DFT (r2SCAN) predicts that a Ga atom (bonded to 5 O; 3.80 Å from the defect) at an O vacancy holding two H (charge +2; as one H on metal and a hydroxyl; the missing O was bonded to 1 Ga and 3 Zn; nearest metals Ga at 1.7 Å, Zn at 2.1 Å, Zn at 2.2 Å, Zn at 2.7 Å and Ga at 3.0 Å) in non-crystalline In–Ga–Zn oxide with [In]:[Ga]:[Zn] = 1:3:2 (remark: such values missed their lab check; a learned potential made the glass; includes a lasting rearrangement of the glass) has a ⁷¹Ga quadrupole coupling constant (C_Q) of -17.0 MHz and a quadrupole asymmetry parameter η of 0.60.

DFT (r2SCAN) predicts that a Ga atom (with a share of the trapped electrons; neighbours O at 1.84, 1.93 and 1.95 Å; nearest metal Zn at 2.40 Å; 3.74 Å from the defect) at an O vacancy holding one H (charge -1; as H on metal; the missing O was bonded to 1 Ga and 3 Zn; nearest metals Ga at 1.7 Å, Zn at 1.8 Å, Zn at 2.1 Å, Ga at 3.7 Å and In at 3.7 Å) in amorphous InGaZnO4 of low density (4.75 g/cm³) (remark: such values missed their lab check; a learned potential made the glass; it may ionize in a larger cell; metals trap two of the electrons, and in HSE06 such forms are almost never as stable as charge +1) has a ⁷¹Ga quadrupole coupling constant (C_Q) of 29.5 MHz and a quadrupole asymmetry parameter η of 0.73.

LAK on r²SCAN geometries gives a Ga atom (bonded to 4 O at 1.84 to 1.91 Å) in non-crystalline In–Ga–Zn oxide with [In]:[Ga]:[Zn] = 1:2:1 (pristine structure from quench run 2) (remark: such values missed their lab check; a learned potential made the glass) a ⁷¹Ga quadrupole coupling constant (C_Q) of -13.4 MHz.

r²SCAN with semicore states predicts that a Ga atom (bonded to 5 O at 1.89 to 2.05 Å) in amorphous In-Ga-O with In:Ga = 1:5 (pristine structure from quench run 1) (remark: such values missed their lab check; a learned potential made the glass) has a ⁷¹Ga quadrupole coupling constant (C_Q) of 17.1 MHz.

LAK on r²SCAN geometries predicts that a Ga atom (bonded to 4 O; 3.94 Å from the defect) at interstitial H (charge -1; as a hydroxyl; nearest metals Zn at 2.5 Å, In at 2.6 Å, In at 2.6 Å, Zn at 2.9 Å and Ga at 3.0 Å) in amorphous In-Ga-Zn oxide (In:Ga:Zn = 2:2:1) (remark: such values missed their lab check; a learned potential made the glass; metals trap two of the electrons, and in HSE06 such forms are almost never as stable as charge +1; includes a lasting rearrangement of the glass) has a ⁷¹Ga quadrupole coupling constant (C_Q) of -17.9 MHz.

LAK on r²SCAN geometries gives a Ga atom (bonded to 4 O; 3.66 Å from the defect) at interstitial H (charge +1; as a hydroxyl; nearest metals Ga at 2.4 Å, Zn at 2.8 Å, In at 2.8 Å, In at 3.4 Å and In at 3.5 Å) in non-crystalline In–Ga–Zn oxide with [In]:[Ga]:[Zn] = 2:3:1 (remark: such values missed their lab check; a learned potential made the glass) a ⁷¹Ga quadrupole coupling constant (C_Q) of 23.6 MHz.

LAK on r²SCAN geometries gives a Ga atom (bonded to 6 O; to 4 O without the defect; 3.55 Å from the defect) at an O vacancy holding one H (charge +1; as H on metal; the missing O was bonded to 3 Ga; nearest metals Ga at 1.7 Å, Ga at 1.8 Å, Ga at 2.4 Å, Ga at 3.0 Å and Ga at 3.1 Å) in amorphous form of Ga2O3 (remark: such values missed their lab check; a learned potential made the glass; includes a lasting rearrangement of the glass) a ⁷¹Ga quadrupole coupling constant (C_Q) of -13.4 MHz.

DFT (r2SCAN) predicts that a Ga atom (bonded to 4 O; 3.25 Å from the defect) at an O vacancy (charge 0; the missing O was bonded to 1 In, 1 Ga and 2 Zn; nearest metals Ga at 1.7 Å, Zn at 1.9 Å, Zn at 2.0 Å, In at 2.9 Å and Ga at 3.2 Å) in non-crystalline In–Ga–Zn oxide with [In]:[Ga]:[Zn] = 4:2:3 (remark: such values missed their lab check; a learned potential made the glass) has a ⁷¹Ga quadrupole coupling constant (C_Q) of 20.9 MHz and a quadrupole asymmetry parameter η of 0.84.